DFT results

1. Sb2Se2Te (R-3m, no. 166), +1% biaxial strain in the (0001) plane: PBE+D3(BJ) lattice parameter along the a axis 4.150 Å, unit-cell parameter c 28.27 Å, mass density 6.252 g/cm³, average distance from each atom to its closest neighbor 2.889 Å, shortest center-to-vertex distance in the Te coordination polyhedron 3.140 Å, maximum first-shell bond length around tellurium 3.140 Å; vs lab value: unstrained Sb2Se2Te (hexagonal, R-3m): a = 4.12, c = 29.5 Å (single crystal, approximate, end of single-phase solid solution range)
2. PdPtSi2 (Pmn2_1, no. 31), +1% biaxial strain in the (001) plane: r²SCAN lattice parameter along the a axis 3.599 Å, lattice constant b 5.635 Å, unit-cell parameter c 5.955 Å, mass density 9.834 g/cm³, average distance from each atom to its closest neighbor 2.428 Å, shortest center-to-vertex distance in the Pd coordination polyhedron 2.416 Å
3. Mo6Fe4Co2B (Fd-3m, no. 227): PBE lattice parameter along the a axis 10.91 Å
4. KCo2Hg9 (P6/mmm, no. 191), +2% uniaxial strain along [1-100]: PBE lattice parameter along the a axis 9.199 Å, unit-cell parameter c 4.208 Å, mass density 10.74 g/cm³, average distance from each atom to its closest neighbor 2.877 Å, shortest center-to-vertex distance in the Co coordination polyhedron 2.633 Å, maximum first-shell bond length around cobalt 2.983 Å